orthorhombic Co1 Ni2 Ru2 (Immm) / DFT-r2SCAN / V/N 11.8 Å³/atom
rhombohedral Br2 H1 K1 (R-3m), ε_[1-100] = -1.2%, uniaxial / DFT-PBEsol / V/N 35.8 Å³/atom
trigonal Hg5 S2 Te4 Zn1 (P3m1) / DFT-r2SCAN / V/N 31.0 Å³/atom
orthorhombic Ba2 Cu1 O3 (Immm), ε_[001] = -0.5%, uniaxial / DFT-r2SCAN / V/N 17.0 Å³/atom